First-principles data

Crystal	Space group	Case	Method	Remark	Ionization energy [eV]
Sn3S2Se4	Cm	sheet, 2 layers	r2SCAN+rVV10	doubtful	6.18